rhombohedral Mo2Ru4AgAl (R-3m), uniaxial strain ε = -3.6% along [0001]
functional: LAK
average DOS within approximately ±0.2 eV of the Fermi level: 0.259 states/eV per atom

tetragonal Al4NPAs2 (P-42m)
functional: DFT-HSE06
bulk elastic modulus: 100 GPa

monoclinic CaH4O2BrCl (Cm)
functional: DFT-PBEsol
theoretical density: 2.021 g/cm^3
nearest-neighbor distance averaged over all atoms: 1.406 Å
unit-cell edge length a: 9.400 Å
unit-cell parameter b: 8.902 Å
cell length c: 4.138 Å
β angle of the conventional unit cell: 114.7 °

cubic TaNi4Cu (F-43m)
functional: DFT-PBEsol
resistivity ρ at 300 K: 33 micro-ohm cm

Li4BaN2 (I41/amd)
functional: PET-OMAD-S (machine-learned potential)
atomic volume: 15 Å3/atom

BaAl2O4 (P6322), -1.5% uniaxial strain along [1-100]
functional: DFT-PBEsol
E(ε) − E(0): 1.134 meV atom⁻¹
stress along the uniaxial loading direction (positive for tension): -1.647 GPa

AgCu2PSe4 (I-42m)
functional: DFT-r2SCAN
hole conductivity effective mass (directional harmonic mean): 0.204 m0

MnHgSe2 (R-3m)
functional: WC
computed energy band gap: 0.0 eV

rhombohedral KNaSe6At2 (R3)
functional: DFT (LDA)
remark: doubtful
electron effective mass m*: 0.53 m0

tetragonal AlB2P2As (I-4m2), +2% equibiaxial strain in (001), other strain components zero
functional: DFT-PBEsol
E(ε) − E(0): 10.11 meV atom⁻¹
average of the two in-plane principal stresses (tension taken as positive): 5.237 GPa

tetragonal Cu2ZnPbS4 (I-42m)
functional: DFT-PBEsol
remark: without LO-TO splitting
highest phonon wavenumber at q = 0 (without LO–TO splitting): 316 1/cm

hexagonal YPt2Al3 (P6/mmm)
functional: r²SCAN+SOC
atomic volume: 17 Å3/atom

orthorhombic Ta3Rh5 (Cmmm), (001) biaxial strain, ε = -0.8%
functional: DFT-PBEsol
atomic volume: 15 Å3/atom

tetradymite-type Bi2Te2Se (R-3m), +1.5% uniaxial strain along [1-100]
functional: PET-OMat-S+D3(BJ) (machine-learned potential)
atomic volume: 32 Å3/atom

rhombohedral K3SbTe3 (R3m)
functional: DFT-r2SCAN
remark: without LO-TO splitting
highest phonon wavenumber at q = 0 (without LO–TO splitting): 169 1/cm

trigonal InGeCrF6 (P3)
functional: rVV10
remark: doubtful
hole conductivity effective mass (directional harmonic mean): 4.406 m0